| Crystal | Symmetry | System | Functional | Remark | Substitutional energy [eV] |
|---|---|---|---|---|---|
| güggenite (MgCu$_{2}$O$_{3}$) | - | $\mathrm{F_{O}}$ (4-fold site), 1 in every 24 substituted | SevenNet-0 (machine-learned potential) | - | -1.0 |
| La$_{2}$AgCu | Pmn2$_{1}$, #31 | $\mathrm{Au_{Ag}}$, 1 in every 8 substituted | DFT (PBEsol) | - | -1.2 |
| Hf3Zr2TiN6 | P-3m1 | O substituting for N (site 2 of 3), 1 in 24 | r2SCAN+D3(BJ) | doubtful: it includes the strain energy of another functional's geometry | -1.2 |
| GeSi$_{5}$C$_{5}$Sn | P3, #143 | $\mathrm{As_{C}}$ (site 2 of 3), 1 in every 30 substituted | r2SCAN+D3(BJ)-ATM | doubtful: it includes the strain energy of another functional's geometry | 2.8 |
| zircon lutetium orthovanadate | - | $\mathrm{S_{O}}$, 1 in every 24 substituted | HSE06 hybrid DFT | - | 4.0 |
| A15 Nb$_{3}$Au | - | $\mathrm{Ga_{Au}}$, 1 in every 8 substituted | HSE06 hybrid DFT | - | -1.2 |
| β-InSe | P63/mmc | Rh substituting for Se, 1 in 16 | r2SCAN+rVV10 | doubtful | 3.2 |
| CaRuO$_{4}$ | I4$_{1}$/amd, #141 | $\mathrm{Os_{Ru}}$, 1 in every 8 substituted | HSE06 hybrid DFT | doubtful: two programs disagree under PBEsol | -0.2 |
| stannite copper cadmium tin sulfide | - | $\mathrm{Au_{Cu}}$, 1 in every 8 substituted | HSE06 hybrid DFT | doubtful: it includes the strain energy of another functional's geometry | 1.0 |
| Zr$_{3}$O | R-3c, #167 | $\mathrm{Pd_{Zr}}$, 1 in every 24 substituted | HSE06 hybrid DFT | doubtful: it includes the strain energy of another functional's geometry | 1.0 |
| TiIr$_{2}$Ga | P4/mmm, #123 | $\mathrm{Al_{Ga}}$, 1 in every 8 substituted | r2SCAN meta-GGA | - | -0.9 |
| CaNb2Ru3 | P4/mmm | Zr substituting for Nb, 1 in 8 | HSE06 hybrid DFT | - | -0.8 |
| Zr$_{3}$MoRh$_{2}$ | P-3m1, #164 | $\mathrm{Au_{Rh}}$ (site 1 of 3), 1 in every 12 substituted | HSE06 hybrid DFT | - | 1.5 |
| Cu$_{2}$ZnSiSTe$_{3}$ | Cm, #8 | $\mathrm{Hg_{Zn}}$, 1 in every 4 substituted | r2SCAN meta-GGA | - | 0.8 |
| chalcopyrite CdSnAs2 | I-42d | Zr substituting for Sn, 1 in 8 | vdW-DF | doubtful: it includes the strain energy of another functional's geometry | -1.0 |
| RuIrCuAl | P4mm | Pd substituting for Cu, 1 in 8 | vdW-DF-cx | doubtful: it includes the strain energy of another functional's geometry | -0.7 |
| Ba4Ti3O10 | Fmm2 | P substituting for O (site 2 of 4), 1 in 20 | HSE06 hybrid DFT | doubtful: it includes the strain energy of another functional's geometry | 5.1 |
| Fr2LiYAt6 | Fm-3m | sulfur at the astatine position, 1 in 24 | PET-MAD-S 1.6 (machine-learned potential) | - | 0.8 |
| CdI2-type palladium ditelluride | - | $\mathrm{B_{Te}}$, 1 in every 18 substituted | SOGGA | doubtful: it includes the strain energy of another functional's geometry | 3.1 |
| Sc3ZnAl3Ge2 | P31m | Sn substituting for Ge, 1 in 6 | HSE06 hybrid DFT | - | 0.8 |
| L12 NbRu3 | Pm-3m | Ni substituting for Ru, 1 in 24 | PET-OMat-S (machine-learned potential) | - | -0.2 |
| Mg$_{2}$Cd$_{3}$Se$_{2}$Te$_{3}$ | Cm, #8 | $\mathrm{Br_{Te}}$ (site 2 of 3), 1 in every 9 substituted | r2SCAN meta-GGA | - | 0.6 |
| 2H-molybdenum ditelluride | - | $\mathrm{Li_{Mo}}$, 1 in every 8 substituted | LAK | doubtful: it includes the strain energy of another functional's geometry | 1.6 |
| Cu$_{4}$Zn$_{8}$Sn | C2/m, #12 | $\mathrm{Al_{Zn}}$ (14-fold site), 1 in every 16 substituted | HSE06 hybrid DFT | - | 0.0 |